DFT results

Rh<sub>7</sub>Te<sub>10</sub> in #2 / r2SCAN / ρ<sub>calc</sub> 8.58 g/cm³ / decomposition energy ΔE<sub>d</sub> (compound minus competing phases) 5 meV atom⁻¹ / E<sub>coh</sub> per atom 4.01 eV per atom / DOS(E<sub>F</sub>) 0.45 per eV per atom
BaAl2Se4 in Cccm / r2SCAN / incompressibility 31 GPa
lead(II) zirconate in #55, Li<sub>i</sub> center / r²SCAN, against HSE06's band edges / position of the defect's donor level below E<sub>CBM</sub> 0.17 eV / acceptor ionisation energy (E<sub>A</sub> − E<sub>V</sub>) 3.68 eV / depth of the defect's deepest level from the nearer band edge 0.17 eV
HfTa<sub>4</sub>Mo<sub>5</sub> in #166 / r2SCAN / shear modulus μ 55 GPa / Young's modulus E 153 GPa